Simulation summary

1. amorphous Hf2Si2O5N2 network, reaction Si-N + HCl → Si-Cl + H-N of one molecule with one Si-N bond, at one 1.7 Å bond picked for a low transition state, with the attacked Si bonded to 3 O and 1 N, and the leaving N to 2 Si and 2 Hf at angles of 88°, 121° and 142° to the bond, with the molecule beside it, before it reacts: r2SCAN+rVV10 (remark: a learned potential made the glass) distance from the attacked Si to the leaving N 1.71 Å, distance from the attacked Si to the molecule's Cl 3.19 Å, distance from the molecule's Cl to the transferred H 1.35 Å, distance from the leaving N to the transferred H 3.70 Å